Simulation summary

## SrTl3 (Pm-3m)
DFT (r2SCAN) results
interband ε2 (3 eV): 3.3
interband ε2 (5 eV): 4.9